Task: estimate the r2SCAN+U result for LiV3O(PO4)3 (#11).
Answer: computed band-gap energy 0.82 eV